First-principles data

We ran MS-B86bl on PbRhO3 in P63/mmc (on the lattice of BaRhO3) and found that its reflectance at 589 nm is 22.64 %, its refractive index n (λ = 589 nm) is 2.592, its k at 589 nm is 0.707 and its refractive index n (λ = 193 nm) is 1.425.
We ran r2SCAN on TiP-type HfAs (+3% biaxial strain in the (0001) plane, other dimensions held) and found that its reflectance at 589 nm is 49.33 %, its refractive index n (λ = 589 nm) is 2.574, its k at 589 nm is 2.747, its refractive index n (λ = 193 nm) is 1.874 and its k at 193 nm is 2.332.
When PdZrF6 in R-3, #148 (at 6 GPa) is calculated with r2SCAN, the reflectance at 589 nm is 4.083 %, the refractive index n (λ = 589 nm) is 1.506, the k at 589 nm is 0.015, the refractive index n (λ = 193 nm) is 1.326 and the k at 193 nm is 0.275.
We ran PBEsol on AuAg2Te2 in C2/m (+2.4% biaxial strain in the (010) plane) and found that its reflectance at 589 nm is 51.62 %, its refractive index n (λ = 589 nm) is 2.921, its k at 589 nm is 2.962, its refractive index n (λ = 193 nm) is 1.266 and its k at 193 nm is 1.733.
We ran AM05 on ZrTa2Al4 in I4/mmm, #139 and found that its reflectance at 589 nm is 52.93 %, its refractive index n (λ = 589 nm) is 3.475, its k at 589 nm is 3.083, its refractive index n (λ = 193 nm) is 1.706 and its k at 193 nm is 2.801.
When BNH5F in Cmc21 is calculated with HSE06+D3, the reflectance at 589 nm is 3.275 %, the refractive index n (λ = 589 nm) is 1.442, the k at 589 nm is 0.000, the refractive index n (λ = 193 nm) is 1.548 and the k at 193 nm is 0.000.
We ran PBEsol on YAgO3 in R-3c, #167 (remark: doubtful: two programs disagree under PBEsol) and found that its reflectance at 589 nm is 21.20 % and its k at 589 nm is 1.057.
We ran PBEsol on Ge3Si3C2 in Pmm2 (-3.6% uniaxial strain along [001]) and found that its reflectance at 589 nm is 37.89 %, its refractive index n (λ = 589 nm) is 4.099, its k at 589 nm is 0.632, its refractive index n (λ = 193 nm) is 1.245 and its k at 193 nm is 2.894.
When 1T-PdSe2 (-1% uniaxial strain along [1-100]) is calculated with PBEsol, the reflectance at 589 nm is 74.16 %, the refractive index n (λ = 589 nm) is 2.247, the k at 589 nm is 4.923, the refractive index n (λ = 193 nm) is 1.588 and the k at 193 nm is 1.067.
When HfSn2 in Cmcm, #63 (+1.5% shear strain between [001] and [010]) is calculated with LDA, the reflectance at 589 nm is 57.69 %, the refractive index n (λ = 589 nm) is 4.103, the k at 589 nm is 3.571, the refractive index n (λ = 193 nm) is 0.746 and the k at 193 nm is 2.754.
When BaYPdNiO5 in P4mm, #99 (on the lattice of BaYCuNiO5) is calculated with PBEsol, the reflectance at 589 nm is 37.11 %, the refractive index n (λ = 589 nm) is 1.867, the k at 589 nm is 1.912, the refractive index n (λ = 193 nm) is 2.115 and the k at 193 nm is 0.945.
When ordered CdSe0.8Te0.2 in I4/mmm, #139 is calculated with TASK, the reflectance at 589 nm is 26.24 %, the refractive index n (λ = 589 nm) is 3.100, the k at 589 nm is 0.043 and the k at 193 nm is 1.844.
We ran PBEsol on CaGaP2O8 in C2/m, #12 (on the lattice of BaGaP2O8) and found that its reflectance at 589 nm is 3.965 %, its refractive index n (λ = 589 nm) is 1.459, its k at 589 nm is 0.174, its refractive index n (λ = 193 nm) is 1.973 and its k at 193 nm is 0.387.
We ran PBEsol on Nb3WC2N2 in P3m1, #156 and found that its reflectance at 589 nm is 47.67 %, its refractive index n (λ = 589 nm) is 4.446, its refractive index n (λ = 193 nm) is 2.203 and its k at 193 nm is 2.403.
We ran r2SCAN on PbS in I4/mmm, #139 and found that its reflectance at 589 nm is 42.25 %, its refractive index n (λ = 589 nm) is 4.536, its refractive index n (λ = 193 nm) is 0.848 and its k at 193 nm is 1.725. When PbS (Fm-3m) is measured, the refractive index is 4.2 (mean over infrared transmission region).
When Hf2Ni4ZnGa in P-3m1, #164 is calculated with r2SCAN, the reflectance at 589 nm is 47.31 %, the refractive index n (λ = 589 nm) is 2.612, the k at 589 nm is 2.605, the refractive index n (λ = 193 nm) is 1.418 and the k at 193 nm is 2.248.